Ge(100)-(2×1), with one OH and one H on each dimer, and every OH on the same side of the row, band of the rock of CH3 bonded to C (mixed with the rock of CH3 bonded to N; C-C stretch of CH3 bonded to C; the higher in wavenumber of 2 such; 4 modes per cell) at the reacting site after the step O-H* + Hf(NEtMe)4 → O-Hf(NEtMe)3* + HNEtMe, 1.3 nm² cell; r²SCAN+rVV10 (remark: the product may have lower forms); harmonic wavenumber of the band's lowest mode: 1073 cm-1; harmonic wavenumber of the band's highest mode: 1095 cm-1
β-Si3N4(0001) with 6.0 NH2/nm² and 6.0 NH/nm², band of the symmetric C-H stretch of CH3 bonded to C (6 modes per cell) at the reacting site after the step N-H* + Mo(NtBu)2(NMe2)2 → N-Mo(NtBu)2(NMe2)* + HNMe2, in-plane cell area of 1.5 nm²; r²SCAN+rVV10 (remark: such values missed their lab check in r2SCAN+rVV10; the product may have lower forms); harmonic wavenumber of the band's lowest mode: 3005 cm-1; harmonic wavenumber of the band's highest mode: 3015 cm-1